DFT results

Co<sub>5</sub>Cu<sub>3</sub> (space group Fmm2, #42), -1.5% isotropic strain within the (010) plane | GGA-PBEsol | d<sub>max</sub> from Cu to its first coordination shell 2.520 Å | out-of-plane strain normal to (010) 0.951 %
Cu<sub>5</sub>AuSn<sub>2</sub> (space group Amm2, #38) | GGA-PBEsol | d<sub>max</sub> from Cu to its first coordination shell 3.125 Å
AuCuIn<sub>8</sub> (space group C222, #21), -3% isotropic strain within the (001) plane | GGA-PBEsol | d<sub>max</sub> from Cu to its first coordination shell 2.726 Å | out-of-plane strain normal to (001) 3.106 %
Cu<sub>4</sub>In<sub>3</sub>AlO<sub>8</sub> (space group P2/m, #10), +1% strain applied along the [001] axis | r²SCAN | d<sub>max</sub> from Cu to its first coordination shell 1.858 Å | strain averaged over the two transverse directions -0.390 %
CuZn<sub>3</sub>O<sub>4</sub> (space group C2/m, #12), -0.5% isotropic strain within the (001) plane | LDA | d<sub>max</sub> from Cu to its first coordination shell 1.975 Å | out-of-plane strain normal to (001) 0.595 %
TiNbCu<sub>4</sub> (space group Amm2, #38), -0.5% isotropic strain within the (001) plane | r²SCAN | d<sub>max</sub> from Cu to its first coordination shell 2.883 Å | out-of-plane strain normal to (001) 0.561 %
Au<sub>2</sub>CuSn<sub>3</sub> (space group C2/m, #12), -1% strain applied along the [010] axis | GGA-PBEsol | d<sub>max</sub> from Cu to its first coordination shell 2.741 Å | strain averaged over the two transverse directions 0.422 %
Pd<sub>3</sub>Cu (space group Cmmm, #65), +0.8% isotropic strain within the (001) plane | GGA-PBEsol | d<sub>max</sub> from Cu to its first coordination shell 2.714 Å | out-of-plane strain normal to (001) -0.690 %
Cu<sub>2</sub>MnSn (space group Cmcm, #63), -2.25% isotropic strain within the (100) plane | r²SCAN (remark: doubtful) | d<sub>max</sub> from Cu to its first coordination shell 3.100 Å
Na2Cu4S3 (space group C2/m), -1.2% biaxial strain in the (010) plane | r²SCAN | d<sub>max</sub> from Cu to its first coordination shell 2.795 Å | out-of-plane strain normal to (010) 0.678 %
CoAu<sub>2</sub>Cu (space group C2/m, #12), +1% isotropic strain within the (100) plane | GGA-PBEsol | d<sub>max</sub> from Cu to its first coordination shell 2.834 Å | out-of-plane strain normal to (100) -0.912 %
Cu<sub>5</sub>NiSn<sub>2</sub> (space group Amm2, #38), -1% isotropic strain within the (010) plane | r²SCAN | d<sub>max</sub> from Cu to its first coordination shell 2.936 Å | out-of-plane strain normal to (010) 1.458 %
CuInW<sub>2</sub>O<sub>8</sub> (space group P2, #3), +2% strain applied along the [001] axis | GGA-PBEsol | d<sub>max</sub> from Cu to its first coordination shell 2.310 Å
Ag<sub>2</sub>Cu<sub>3</sub>Al<sub>3</sub> (space group C2/m, #12), at 2 GPa | r²SCAN | d<sub>max</sub> from Cu to its first coordination shell 3.237 Å | dilatation ΔV/V -1.569 %
CsCuBr<sub>3</sub> (cesium copper tribromide) (space group C222<sub>1</sub>, #20), -1% isotropic strain within the (010) plane | r²SCAN | d<sub>max</sub> from Cu to its first coordination shell 2.523 Å | out-of-plane strain normal to (010) 0.501 %